First-principles data

planar-constrained hexagonal h-GaN with 12.5% of the cations replaced by Ca and 12.5% by Ge, zero stress, one Ga36Ca6Ge6N48 special quasirandom structure (SQS) by HSE06 on r2SCAN+rVV10 geometries (remark: this method missed its lab check) => calculated band gap (counting any defect levels) 2.16 eV
the reaction Ti(CH3)2Cp2(g) + 11 AlH3(N(CH3)3)(g) → Al3Ti(s) + AlCp(g) + 7 AlH2(CH3)(g) + 11 N(CH3)3(g) + 9/2 H2(g) by optB88-vdW//rev-vdW-DF2 (remark: this method missed its lab check, putting depositions too far uphill) => electronic reaction energy 6.04 eV, reaction free energy with each gas at 1 bar (200 °C) -2.92 eV, reaction free energy with each gas at 1 bar (300 °C) -4.72 eV, reaction free energy with each gas at 1 bar (400 °C) -6.50 eV
non-crystalline In–Ga–Zn oxide with [In]:[Ga]:[Zn] = 1:1:2, Ga atom (bonded to 4 O; 3.06 Å from the defect) at interstitial H (charge +1; as a hydroxyl; nearest metals Ga at 2.5 Å, In at 2.7 Å, Zn at 2.7 Å, Zn at 2.7 Å and Zn at 2.9 Å) by r2SCAN (remark: such values missed their lab check; a learned potential made the glass) => quadrupole coupling C_Q of ⁷¹Ga 26.5 MHz, field-gradient asymmetry η 0.28
clean Ru(0001) surface, C atom (in C5O5W; bonded to O and W, and to 2 Ru of the surface) of the adsorbed product of the step W(CO)6 → W(CO)5* + CO*, 0.99 nm⁻² coverage by r2SCAN on r2SCAN+rVV10 geometries (remark: the product may have lower forms) => Bader charge of C (ground state) 0.45 e, Bader charge of C (with the core hole, counting its charge) -0.22 e, adsorbate's gain of Bader electrons with the core hole (which overstates the charge transfer) 1.07
fluorinated α-Al2O3(0001), with 10.2 F per nm², reaction Al(OiPr)2* + F* → Al vacancy + AlF(OiPr)2(g) at a top Al atom (originally bonded to 3 F and 3 O), in a rebuilt form of the surface, 1.37 nm² cell by RPBE//r2SCAN+rVV10 (remark: not checked against measurements; the surface has many rebuilt forms, and lower ones may exist) => desorption energy of the etch product 3.70 eV
Be+Ge co-substituted rocksalt GaN (cation-site fractions: 8.33% Be, 8.33% Ge), zero stress, one Ga40Be4Ge4N48 special quasirandom structure (SQS) by r2SCAN (remark: the same calculation in HSE06 missed its lab check) => calculated band gap (counting any defect levels) 1.33 eV
hydrogenated amorphous silicon carbonitride (SiCN:H) with 21% H (modelled as Si46N32C26H28), reaction Si-C + H2 → Si-H + H-C of one molecule with one Si-C bond, at one 1.9 Å bond picked for a low product, with the attacked Si bonded to 2 N and 2 C, and the leaving C to 3 Si at angles of 110° and 117° to the bond, in the product by r2SCAN+rVV10 (remark: the glass is a bond-switching model; other bonds change too) => distance from the attacked Si to the leaving C 3.39 Å, distance from the attacked Si to the molecule's attacking H 1.44 Å, distance from the molecule's attacking H to the transferred H 1.94 Å, distance from the leaving C to the transferred H 1.08 Å
aqueous cleavage of the Si-C bond of SiF3-CH=CH2 (a cluster model of a low-k film, as made or after a plasma) by F⁻, 3 additional explicit water molecules, 1 M etchant, associative mechanism by r2SCAN-D4/SMD//B3LYP-D4 (remark: this method missed its lab check) => Gibbs energy barrier at 25 °C (largest rise from the reactants or any minimum reached first) 93.5 kJ/mol, log10 of the Eyring rate per bond in s⁻¹ (25 °C, 1 mol/L of etchant) -3.6
amorphous CaMgSi2O6, reaction Si-O + NH3 → Si-NH2 + H-O of one molecule with one Si-O bond, at one 1.68 Å bond picked as typical, with the attacked Si bonded to 4 O, and the leaving O to 2 Si and 1 Ca at angles of 89° and 124° to the bond by PBE0-D3(BJ) on r2SCAN+rVV10 geometries (remark: the same calculation in r2SCAN+rVV10 missed its lab check on reaction energies; a learned potential made the glass; other bonds change too; the search is unsure in glasses with a metal; includes a lasting rearrangement of the glass) => reaction energy (from the free gas and the empty glass, negative if favourable) 1.14 eV
amorphous In-Ga-Zn oxide (In:Ga:Zn = 1:3:6), O atom (neighbours Ga at 1.88 Å (which has 4 O), Zn at 2.06 Å (4 O), Zn at 2.09 Å (4 O), In at 2.17 Å (5 O); 2.38 Å from the defect) at an O vacancy (charge +2; the missing O was bonded to 1 Ga and 3 Zn; nearest metals Zn at 2.2 Å, Ga at 2.3 Å, Zn at 2.5 Å, Zn at 2.6 Å and Ga at 3.1 Å) by r2SCAN ΔSCF (remark: not checked against measurements; a learned potential made the glass; includes a lasting rearrangement of the glass; without the cell's charged background, about 0.2 eV higher per unit of positive charge) => core-level O 1s binding-energy shift (relative to its element's mean in the defect-free film) 0.54 eV
Nb4N3 in I4/mmm, F at an interstitial site, F at its most stable position, relative to F2 gas by RPBE on rescaled r2SCAN geometries (remark: not checked against measurements; the lowest interstitial has a host atom off its site, which may take a high barrier to reach) => solution energy (without zero-point energy) -0.66 eV, solution energy (with zero-point energy from r2SCAN) -0.65 eV
(101)-oriented alpha-cristobalite SiO2 with 4.9 Q3 Si-OH surface sites per nm², band of the Si-O stretch of O bonded to La and Si (the lower in wavenumber of 2 such; one mode per cell) at the reacting site after the step La-O-H* + Hf(NMe2)4 → La-O-Hf(NMe2)3* + HNMe2 (earlier: LaCp3 binds at O-H and loses Cp as CpH, then H2O replaces the grafted group's Cp with OH, releasing CpH (twice)), lateral cell size 1.6 nm² by PBEsol (remark: another conformer than in r2SCAN+rVV10; other bonds also changed, which the equation doesn't show; the product may have lower forms) => mean length of the stretching bonds 1.600 Å